DFT results

[transition-state theory on HSE06-D3(BJ)//r²SCAN+rVV10] dimer-reconstructed Si(100)-(2×1) surface with each dimer atom capped by one Cl, etch step (*Ge)2SiCl2 + HCl(g) → (*Ge)SiCl3 + *GeH (HCl breaking the Si-Ge back bond; once the site has reacted with 1 Cl2; Ge in place of three of the site's Si neighbours), 1.18 nm² surface cell (remark: r2SCAN+rVV10 missed its lab check on barriers; a lower path may exist; includes the strain of a crowded layer): lg(r/s⁻¹) per free surface site at 25 °C, starting from the gas at a pressure of 1 Torr = -26.1, lg(r/s⁻¹) per free surface site at 250 °C, starting from the gas at a pressure of 1 Torr = -13.9, lg(r/s⁻¹) per free surface site at 600 °C, starting from the gas at a pressure of 1 Torr = -7.3, common logarithm of the elementary-step rate constant in s⁻¹ at 25 °C, referenced to the adsorbed state = -20.4, common logarithm of the elementary-step rate constant in s⁻¹ at 250 °C, referenced to the adsorbed state = -7.3
[transition-state theory on rev-vdW-DF2//r²SCAN+rVV10] bare α-quartz SiO2(0001), closed by siloxane bridges, etch step (*O)4Si + H2O(g) → (*O)3Si(OH) + *OH (H2O breaking the Si-O back bond), 1.44 nm² surface cell (remark: r2SCAN+rVV10 missed its lab check on barriers; a higher saddle may lie on the way): log10 of the rate of passage through the TS in s⁻¹ per free site from the gas-phase reactant at 1 Torr and 25 °C = -35.7, log10 of the rate of passage through the TS in s⁻¹ per free site from the gas-phase reactant at 1 Torr and 250 °C = -19.8, log10 of the rate of passage through the TS in s⁻¹ per free site from the gas-phase reactant at 1 Torr and 600 °C = -11.3, decadic logarithm of the barrier-crossing rate constant in s⁻¹ from the adsorbed state at 25 °C = -29.8, decadic logarithm of the barrier-crossing rate constant in s⁻¹ from the adsorbed state at 250 °C = -13.1